Calculated properties

NbO (niobium(II) oxide) (Pm-3m) | LDA | min. optical phonon freq. at Γ (imag. as negative): 170.1 1/cm
tetragonal rutile tin(IV) oxide, +1.5% biaxial strain in the (001) plane | GGA-PBEsol | min. optical phonon freq. at Γ (imag. as negative): 115.3 1/cm | lattice thermal conductivity at 300 K, averaged over x, y and z: 35.66 W/m-K | κ<sub>L</sub> perpendicular to c at 300 K: 28.26 W/m-K | κ<sub>L</sub>,c(300 K): 50.46 W/m-K | average lattice thermal conductivity of the isotopically pure crystal at 300 K: 37.58 W/m-K; vs experiment: unstrained SnO2 (P42/mnm): thermal conductivity 0.302 W/(cm K) (ceramic, 310.5 K, 98 wt% SnO2, bulk density 6.56 g/cm3); unstrained SnO2 (rutile, P42/mnm): thermal conductivity 55 W/(m K) (in the basal plane); unstrained SnO2 (tetragonal, P42/mnm): thermal conductivity 51.4 W/(m K) (single crystal, along c, 298 K, laser flash)
Al3PAs2 (I-4m2) | vdW-DF-cx | min. optical phonon freq. at Γ (imag. as negative): 87.95 1/cm
wurtzite zinc monoxide (P6<sub>3</sub>mc), +0.75% uniaxial strain along [0001] | Tersoff (force field) | min. optical phonon freq. at Γ (imag. as negative): 91.89 1/cm